[r²SCAN] tetragonal Cu2GaBS4 [No. 82] (remark: without LO-TO splitting): ω_max(Γ) = 599 cm⁻¹